revTPSS predicts that BeSc3PS4 [P-43m] has an effective mass of electrons of 1.23 mₑ.
PBE gives Zn₄MgSe₅ [R3m] an effective mass of electrons of 0.11 mₑ.
PBE gives Hf₂PbBaO₆ [Pmm2] (+2.4% axial strain along [001] at fixed cross-section) an effective mass of electrons of 0.98 mₑ.
PBEsol gives AlIn₅P₆ [P4̄m2] an effective mass of electrons of 0.08 mₑ.
PBE predicts that TiSiC₂ [P4̄m2] has an effective mass of electrons of 0.51 mₑ.
PBE+D4 gives MgZn4S5 [R3m] (+3% biaxial strain in the (0001) plane, other dimensions held) an effective mass of electrons of 0.17 mₑ.
mBJ predicts that Sn₂CdMgO₄ [Pm] has an effective mass of electrons of 0.52 mₑ.
PBE gives Nb₂LiNaO₆ [R3] (applied [0001]–[112̄0] shear of +0.75%) an effective mass of electrons of 1.27 mₑ.
PBE+D3(BJ) gives CuSO3 [P21/m] an effective mass of electrons of 0.54 mₑ.
PBEsol predicts that Mg₆S₄TeSe [P3] (under biaxial strain of -3.6% in the (0001) plane, other dimensions fixed) has an effective mass of electrons of 0.24 mₑ.
r2SCAN predicts that ZrSi₃O₈ [P4̄m2] has an effective mass of electrons of 0.71 mₑ.
LDA predicts that WTiLi₂F₁₂ [R3̄m] (biaxial ε∥ = -1.5%, (0001) plane) (remark: doubtful) has an effective mass of electrons of 6.36 mₑ.